compound	symmetry	system	functional	remark	result
Zr2TiCo2Si3	Cmc21	+1% biaxial strain in the (001) plane	PET-MAD-S 1.6 (machine-learned potential)	-	total energy per atom referenced to zero strain 2.746 meV per atom; average in-plane stress (tensile positive) 2.920 GPa
Cu$_{2}$CdIn$_{2}$Se$_{5}$	Cm	-1.6% biaxial strain in the (001) plane	r2SCAN	-	maximum first-shell In–neighbour separation r$_{max}$ 2.646 Å; lattice strain perpendicular to the (001) planes 1.995 %
MnFe3Te4	P-42m	-	PBEsol	-	mean density of states in a window of roughly ±0.2 eV centred on E$_{F}$ 1.197 states/eV per atom; DOS spin polarization near E$_{F}$ 33.88 %; maximum spin magnetic moment on a single atom 2.944 Bohr magnetons; magnetocrystalline anisotropy energy density (positive for an easy axis) -0.840 MJ/m³; orbital magnetic moment of the most magnetic element 0.056 Bohr magnetons
SeO$_{3}$	P$\bar{4}$2$_{1}$c	at 2 GPa	r2SCAN+D3(BJ)	doubtful	directionally averaged hole effective mass (harmonic mean) 6.555 m₀